At the PBEsol level, tetragonal UAs₂ (uranium arsenide) in P4/nmm shows a spin moment of uranium of 1.30 μ_B. When it is measured, the ordered moment is 1.61 μB (for U, neutron diffraction).